Calculated properties

When Zn3Al2S6(20-1) (C2) is calculated with r²SCAN, the ionization energy (IE) calculated with a semilocal XC functional is 6.07 eV and the semilocal electron affinity χ = E_vac − E_C is 2.85 eV. We ran r²SCAN on AuIn3O6(110) (P-1) and found that its ionization energy (IE) calculated with a semilocal XC functional is 6.54 eV and its semilocal electron affinity χ = E_vac − E_C is 4.88 eV. We ran r²SCAN on the (01-12) surface of KHf2(PO4)3 (R-3c) (against: SiC) and found that its ionization energy (IE) calculated with a semilocal XC functional is 7.74 eV and its semilocal electron affinity χ = E_vac − E_C is 1.95 eV.